| compound | symmetry | case | theory | remark | result |
|---|---|---|---|---|---|
| Ti2W3NbC3 | P3m1 | - | WC | - | density of states within about 0.2 eV of the Fermi level 0.450 states/eV per atom |
| Sn2As2STe4 | P-3m1 | - | DFT-LDA | - | shear modulus (Hill average) 30.75 GPa; Young's modulus (Hill average) 76.06 GPa; elastic constant C11 100.4 GPa; elastic constant C12 26.63 GPa; elastic constant C13 33.66 GPa |
| Ga3In2BN6 | Pmm2 | - | r2SCAN meta-GGA | - | volume 11.6 Å³ per atom |
| InMoHf2 | P4/mmm | - | GGA-PBEsol | without LO-TO splitting | highest zone-center phonon frequency 195 cm⁻¹ |
| L1₂-ordered AgPt3 | - | +2% uniaxial strain along [110] | r2SCAN meta-GGA | - | density 18.32 g/cm³; mean distance to the nearest neighbour 2.801 Å; shortest distance from Ag to its first shell of neighbours 2.801 Å; longest distance from Ag to its first shell of neighbours 2.862 Å; mean transverse strain -0.746 % |
| TaAgCl6 | R-3 | at 0.5 GPa | rev-vdW-DF2 | - | lowest optical phonon at the zone centre (negative if imaginary) 46.14 cm⁻¹ |
| Fr2AgGaF6 | Fm-3m | - | PBEsol+SOC | doubtful: it includes the strain energy of another functional's geometry | formation energy -2.39 eV per atom |
| YCsSTe | R3m | - | r²SCANh | - | theoretical band gap 2.07 eV |